First-principles data

formula & system & theory & remark & quadrupole coupling C_Q of ¹⁷O [MHz] & field-gradient asymmetry η \\
\hline
amorphous indium zinc oxide with an atomic In:Zn ratio of 1:3 & O atom (bonded to 3 In and 1 Zn; 2.72 Å from the defect) at an O vacancy holding one H (charge -1; as H on metal; the missing O was bonded to 1 In and 3 Zn; nearest metals Zn at 1.3 Å, In at 2.0 Å, Zn at 2.1 Å, Zn at 2.3 Å and Zn at 3.1 Å) & DFT (r2SCAN) & such values missed their lab check; a learned potential made the glass; it may ionize in a larger cell; metals trap two of the electrons, and in HSE06 such forms are almost never as stable as charge +1 & 1.62 & 0.64 \\